According to r2SCAN+rVV10, β-AgIO<sub>3</sub> has a field gradient Vzz (Ag) of 6.45 ×10²¹ V/m², a field gradient's asymmetry (Ag) of 0.46, a field gradient Vzz (I) of -53.9 ×10²¹ V/m², a field gradient's asymmetry (I) of 0.04, a quadrupole coupling size (I) of 897 MHz and a highest NQR line (I) of 269 MHz.